DFT results

When K5NaO2Po (P4/mmm) is calculated with r2SCAN meta-GGA (remark: doubtful), the static permittivity is 7.
We ran DFT (PBEsol) on K4SiGeP4 (I222, no. 23) (+2% uniaxial strain along [001]) and found that its static permittivity is 11.
We ran DFT (PBEsol) on GeZr2O6 (Cm, no. 8) and found that its static permittivity is 22.
When BiSbIn2O6 (Pmn21, no. 31) is calculated with r2SCAN meta-GGA, the static permittivity is 28.